Simulation summary

GdAsO [Imm2] | r²SCAN | density ρ 7.20 g/cm^3 | energy relative to competing phases -21 meV per atom | cohesive energy (E_coh) 5.72 eV per atom | total DOS at the Fermi energy 0.11 per eV per atom
Be2Ga2O5 [Ima2, no. 46] | r²SCAN | density ρ 5.06 g/cm^3 | energy relative to competing phases 196 meV per atom | cohesive energy (E_coh) 5.34 eV per atom